Calculated properties

| crystal | case | theory | remark | enthalpy of mixing from the two-dimensional end members ZrSnS2Se2 and ZrSnS2Te2 of the same structure type [meV per atom] |
|---|---|---|---|---|
| ZrSnS2TeSe | nanosheet | PBE | doubtful: it includes the strain energy of another functional's geometry | 5.692 |
| ordered ZrSnS2Te1.5Se0.5 | nanosheet | PBE | doubtful: it includes the strain energy of another functional's geometry | 0.372 |
| ordered ZrSnS2Te0.5Se1.5 | nanosheet | PET-OMAD-S (machine-learned potential) | - | 4.496 |